When tetragonal F12 P2 Pb1 [P-4m2] is calculated with crystal optics for second-harmonic generation (r²SCAN+rVV10's bands, shifted to HSE06's gap), the shortest phase-matching SHG output wavelength is 388 nm, the Δn at 1064 nm is 0.015 and the spatial walk-off in the optimum phase-matching direction for SHG of 1064 nm light is 0.6 degrees.